DFT results

| formula | space group | system | method | result |
|---|---|---|---|---|
| MgY₂ | Cmcm | (0 0 1) surface, 10.8-Å-thick slab | r2SCAN | electronic DOS in a window of about ±0.2 eV centered on the Fermi energy 1.391 states/eV per atom |
| MgScCu₂Ga₂ | P3̄m1 | (112̄0) surface, 10.6-Å-thick slab | r2SCAN+D3(BJ) | electronic DOS in a window of about ±0.2 eV centered on the Fermi energy 0.458 states/eV per atom |
| ε-tungsten hemicarbide | - | (112̄0) surface, 5.2-Å-thick slab | HSE06 | electronic DOS in a window of about ±0.2 eV centered on the Fermi energy 0.300 states/eV per atom |
| AgAuPdSn | F-43m | - | PBEsol | electronic DOS in a window of about ±0.2 eV centered on the Fermi energy 0.371 states/eV per atom; Fermi velocity averaged over the Fermi surface 8.984 10⁵ m/s; elastic stiffness coefficient c11 135.5 GPa; elastic stiffness coefficient c12 136.1 GPa; elastic stiffness coefficient c44 52.27 GPa |